Computed values

In4Al4PAs7 (space group R3m), neutral V(In) defect (site 1 of 4), supercell size: 48 atoms
functional: r2SCAN+D3(BJ)
remark: doubtful
net spin magnetisation per cell: 0.989 μB

MgZn5O6 (space group P-4m2), Ni(Zn) defect (site 1 of 3), 1 in every 20 substituted
functional: DFT (PBEsol)
remark: doubtful: the moment doesn't fit the electron count, so bands are partly filled on this k-mesh
net spin magnetisation per cell: 2.127 μB
maximum site-projected spin moment: 1.546 μB

chalcopyrite AgGaSe2 (space group I-42d), Au(Ga) defect, 1 in every 8 substituted
functional: PBEsol+D3(BJ)
remark: doubtful
net spin magnetisation per cell: 0.229 μB
maximum site-projected spin moment: 0.025 μB

SrCu4Sn (space group F-43m), Mn(Cu) defect, 1 in every 16 substituted
functional: DFT (LDA)
remark: doubtful: the moment doesn't fit the electron count, so bands are partly filled on this k-mesh
net spin magnetisation per cell: 4.222 μB
maximum site-projected spin moment: 3.551 μB

Mg7NiO8 (space group P4/mmm), Cu substituting for Mg (site 3 of 4), 1 in 28
functional: r2SCAN+rVV10
remark: doubtful
net spin magnetisation per cell: 7 μB
maximum site-projected spin moment: 1.682 μB

K4GaBr5 (space group I4), neutral Br vacancy (6-fold site), 30-atom cell
functional: DFT (r2SCAN)
net spin magnetisation per cell: 1 μB
maximum site-projected spin moment: 0.238 μB

K3BAs2 (space group C2/c), S substituting for As, 1 in 8
functional: vdW-DF2
remark: doubtful: the moment doesn't fit the electron count, so bands are partly filled on this k-mesh
net spin magnetisation per cell: 0.889 μB
maximum site-projected spin moment: 0.192 μB

K2Pb2O3 (space group I2_13), Bi(Pb) defect, 1 in every 8 substituted
functional: DFT (r2SCAN)
remark: doubtful
net spin magnetisation per cell: 0.481 μB
maximum site-projected spin moment: 0.030 μB